Formula	Space group	System	Functional	Remark	Result
hydroxylated monoclinic HfO2 (-111) facet with 2.3 terminal OH and 2.3 μ-OH groups per nm²	-	surface O atom (bonded to 3 Hf, and to Ti of the adsorbate; 1.3 Å below the adsorbate-free surface's top heavy atom) beside intact adsorbed Ti(OMe)4, surface coverage 0.76 nm⁻²	r²SCAN on r²SCAN+rVV10 geometries	a bond of the surface opens	Bader charge of O (ground state) -1.30 e; Bader charge of O (with the core hole, counting its charge) -0.81 e
hexagonal La2O3	P-3m1	Al on La's site next to F on O's site, charge +1, on the O site with 6 La at 2.73 Å, atom: O with 1 Al at 1.80 Å and 3 La at 2.53 to 2.69 Å, 1.8 Å from the defect	r²SCAN	-	Bader charge of O (ground state) -1.53 e; change in the Bader charge of O (from the perfect crystal) -0.17 e